Calculated properties

rev-vdW-DF2 run on single Pd atom on suspended single-layer 1H-NbS2 with one V_S in the top face, where the adatom comes to rest after approaching the upper face finished: Bader charge of Pd = -0.36 e, Hirshfeld moment of Pd = 0.00 μB, net spin moment = 0 μB, shortest Pd-Nb distance = 2.64 Å
PBE0-D3(BJ) on r2SCAN+rVV10 geometries run on amorphous SiOCN (hydrogen content 11 at.%, cell composition Si40O40N18C10H14), reaction Si-N + HCl → Si-Cl + H-N of one molecule with one Si-N bond, 3 typical bonds, averaged (remark: barely checked against measurements; the glass is a bond-switching model; probably about 0.2 eV too low, to judge by coupled cluster on molecules; many such bonds gave no path; at some sites the attacked bond doesn't fully break) finished: transition-state energy (relative to the free gas and the empty glass) = 1.46 eV, activation barrier (from the molecule's lowest state beside the bond) = 1.47 eV
ωB97M-V/SMD//B3LYP-D4 run on first transition state in the aqueous cleavage of the Si-Si bond of Si(SiH3)2(OH)-SiH3 (a cluster model of silicon) by HF2⁻, 2 further explicit waters, etchant at 1 mol/L, associative path; at this point: Si-F forms and 2 H transfers finished: Si-Si Wiberg bond order (bond to the leaving group) = 0.96, intrinsic atomic orbital charge on the central Si = 0.49 e, intrinsic atomic orbital charge on the leaving Si = 0.37 e, Si-F Wiberg bond order (forming bond) = 0.07
HSE06 (relaxed in HSE06) run on N on O's site in amorphous In-Ga-Zn oxide (In:Ga:Zn = 1:3:2), mean over sites (remark: a learned potential made the glass; not checked against measurements, and a related check on crystals missed) finished: reaction energy of filling the O vacancy (negative if favourable) (from ½N2, charge 0 when empty and -1 when filled, Fermi level at the conduction band minimum) = -0.09 eV, reaction energy of filling the O vacancy (negative if favourable) (from ½N2, charge +2 when empty and -1 when filled, Fermi level at the conduction band minimum) = -1.01 eV
r2SCAN+rVV10 run on clean InAs(111)B-2×2, reaction H2S(g) → SH* + H* (dissociative adsorption) at two atoms of one trimer (bare As and bare As), 1.92 nm² cell (remark: this method missed its lab check on barriers; other bonds change too) finished: reverse barrier = 0.25 eV
rev-vdW-DF2//r2SCAN+rVV10 run on bare β-Ga2O3(010), reaction Ga* + 3 Hhfac(g) → Ga vacancy holding 3 H + Ga(hfac)3(g) at a top Ga atom (originally bonded to 3 O), 1.37 nm² cell (remark: r2SCAN+rVV10 missed its lab check on which materials etch; the surface is metastable, as it has a lower form) finished: overall reaction energy per atom removed = -3.80 eV
rev-vdW-DF2 run on CH3C(CH)CH2/Mo(321) finished: shortest bond from adsorbate C to surface Mo = 2.11 Å, shortest bond from adsorbate H to surface Mo = 2.07 Å, longest C-C bond length within the adsorbate = 1.51 Å, C-H bond length within the adsorbate = 1.15 Å
r2SCAN+rVV10 run on amorphous carbon hydrogenated to 36 at.% H (model composition C96H54), one HF molecule, guest in the ring of 26 C forming one cell's bottleneck, centered 1.44 Å from the nearest atom of the guest-free glass, with a closest H–C contact of 1.64 Å (remark: the glass is a bond-switching model) finished: length of the hop over the barrier = 5.5 Å, largest net move of an atom of the glass in the hop over the barrier = 0.1 Å, barrier of that single hop from its shallower side (at coarser settings) = 1.20 eV, barrier of that single hop from its deeper side (at coarser settings) = 1.27 eV
r2SCAN + T-matrix and Boltzmann transport run on β-Si3N4, silicon-site tin, q = -2, Sn relaxed off-site to a vacancy–interstitial-like geometry, no electron–phonon scattering, defect density 1e20 cm⁻³, isotropic average (remark: this method missed its lab check on dopants that give free carriers; this method makes the pure crystal's conductivity far too high) finished: lattice thermal conductivity at 300 K (with only the defect's mass change) = 85.9 W/(m K)
rev-vdW-DF2 run on the reaction RuCp2* → Ru(Cp)* + (Cp)* on Ru(0001) precovered with 10.1 O per nm², 1.59 nm² cell (remark: this method missed its lab check on clean surfaces' barriers; includes a transfer of charge that depends on the cell, and is probably overstated; DFT didn't follow the whole path) finished: activation barrier from the adsorbed reactant = 2.02 eV
PBEsol at r2SCAN's lattice run on monoclinic ZrO2, oxygen-site carbon neighboring zirconium-site silicon, C1-symmetric defect at the 3-fold O site, q = +4 finished: mean distance from C to 2 O neighbours (for the defect's C) = 1.281 Å, mean distance from Si to 2 O neighbours (for the defect's Si) = 1.734 Å
scalar-relativistic Hartree-Fock run on two-atom system of uncharged Ne and Fe in free space, lowest state found, head-on (180° c.m. scattering), c.m. energies (remark: not checked against measurements) finished: distance of closest approach (at 1000 eV) = 0.4043 Å, distance of closest approach (at 3000 eV) = 0.2576 Å
r2SCAN run on InGaZnO4 (amorphous, low density, 5.24 g/cm³), In atom (bonded to 5 O at 2.09 to 2.35 Å), defect-free quenched configuration #7 (remark: such values missed their lab check, which had only other elements; a learned potential made the glass; the sign means little, as η is near 1) finished: quadrupole coupling C_Q of ¹¹⁵In = -228 MHz, field-gradient asymmetry η = 0.98
ωB97M-V//PBE0-D3(BJ) run on gaseous MoOF finished: energy of the broken-symmetry doublet relative to the quartet = 40.6 kJ/mol
r2SCAN+rVV10 run on Ta(NMe2)5 adsorbed on bare rutile SnO2(110), associative (non-dissociative) adsorption at 0.78 nm⁻² (remark: partly dissociated, with a bond stretched by over 18%; the gap nearly closes, so it's sensitive to the cell and method) finished: net Bader charge on the adsorbate = 0.63 e, vacuum level shift on adsorption = -2.30 eV, magnitude of the adsorbate's Hirshfeld spin moment = 0.53 μB
r2SCAN+rVV10 run on clean m-HfO2(-111), reaction Hf* + MoF6(g) → [1 Mo in Hf's place, with 2 F adsorbed]* + HfF4(g) at a top Hf atom (originally bonded to 6 O), cell area 1.31 nm² (remark: not checked against measurements) finished: reaction energy of the conversion = -2.15 eV
transition-state theory on HSE06-D3(BJ)//r2SCAN+rVV10 run on Si(100)-2×1:H, with a single H on every dimer atom, HfCl4 adsorbed on a full inhibitor layer of butylphosphonic acid (bound by BuPO3H2 + H* → PC4H10O3* + H2; 5.1 per nm²), less one molecule per cell,, supercell area of 1.18 nm² (remark: not checked against measurements; with estimated vibrations) finished: Arrhenius activation energy of molecular desorption (250 °C) = 1.04 eV, log10 of the rate constant of molecular desorption in s⁻¹ (150 °C) = 5.0, log10 of the rate constant of molecular desorption in s⁻¹ (250 °C) = 7.4, log10 of the rate constant of molecular desorption in s⁻¹ (350 °C) = 9.0
r2SCAN+rVV10//rev-vdW-DF2 run on surface reaction CH2CN_ads → CHCN_ads + H_ads on TiN(100), N/Ti termination (remark: the same calculation in rev-vdW-DF2 missed its lab check) finished: activation barrier from the adsorbed reactant = 1.79 eV
r2SCAN+rVV10 run on polar orthorhombic (Pca21) ZrO2 with Ge on 9.38% of the cation sites, stress-free, one quasi-random Zr29Ge3O64 cell, uniform polarization reversal through the tetragonal structure (remark: not checked against measurements; the polar phase is strongly distorted; the reversed state isn't stable) finished: barrier to reach the tetragonal phase = 2.1 meV per formula unit
scalar-relativistic r2SCAN run on two-atom system of uncharged Ne and Y in free space, most stable electronic state found, plus sign indicates excess positive charge on the Y side finished: dipole moment (3 Å apart) = -0.82 D, dipole moment (3.25 Å apart) = -0.57 D
optB88-vdW//rev-vdW-DF2 run on Al3Ta [#139], (103) surface plane, outer planes as cut: Ta/Al/Al/Al at depths of 0.0/0.6/1.1/1.7 Å, axes: 3.8 × 3.8 × 8.6 Å (remark: not checked against measurements) finished: surface energy (at mid-range chemical potentials) = 2.85 J/m2
ωB97X-D3(BJ) run on gaseous Ir(iPr-amd)(CO)⁺, doublet, cation of: carbonyl(N,N'-diisopropylacetamidinato)iridium finished: zero-point energy = 6.949 eV
HSE06 run on NH on P's site in free-standing monolayer phosphorene (remark: such sites, shapes and spins missed their lab check) finished: net spin moment (charge +1) = 0.0 μB, net spin moment (charge 0) = 1 μB, net spin moment (charge -1) = 0.0 μB
rev-vdW-DF2 run on W-substituted Al3Ti(110) (Al-terminated, one Al → W, site depth 1.1 Å) finished: height of W above the clean surface's top atoms = -1.33 Å, displacement of W from the lattice site = 0.22 Å, distance from W to the nearest Ti = 2.71 Å, distance from W to the nearest Al = 2.78 Å, Bader charge of W = -1.66 e, largest displacement of a host atom = 0.12 Å